Simulation summary

DFT (PBEsol) predicts that SiO2 [No. 152] (α-quartz structure, in hydrostatic tension) has a negative pressure −P at an average linear strain of 0.8% of 0.69 GPa, a negative pressure −P at an average linear strain of 2% of 1.57 GPa, a negative pressure −P at an average linear strain of 2.5% of 1.89 GPa, a negative pressure −P at an average linear strain of 3% of 2.24 GPa, a negative pressure −P at an average linear strain of 3.5% of 3.51 GPa and a negative pressure −P at an average linear strain of 3.8% of 4.43 GPa. RPBE gives WSi2 [No. 139] (C11b structure, in hydrostatic tension) (remark: past the first instability in r2SCAN) a negative pressure −P at an average linear strain of 10% of 31.1 GPa, a negative pressure −P at an average linear strain of 12% of 32.0 GPa, a negative pressure −P at an average linear strain of 13% of 32.0 GPa and a negative pressure −P at an average linear strain of 14% of 12.2 GPa. DFT (PBEsol) gives W [No. 229] (in hydrostatic tension) (remark: past the first instability in r2SCAN) a negative pressure −P at an average linear strain of 12% of 52.7 GPa, a negative pressure −P at an average linear strain of 14% of 54.0 GPa, a negative pressure −P at an average linear strain of 16% of 54.2 GPa, a negative pressure −P at an average linear strain of 18% of 53.7 GPa and a negative pressure −P at an average linear strain of 20% of 52.5 GPa. DFT (PBEsol) predicts that Ta [No. 229] (in hydrostatic tension) has a negative pressure −P at an average linear strain of 0.8% of 4.76 GPa, a negative pressure −P at an average linear strain of 2% of 11.0 GPa, a negative pressure −P at an average linear strain of 4% of 19.6 GPa and a negative pressure −P at an average linear strain of 6% of 26.0 GPa.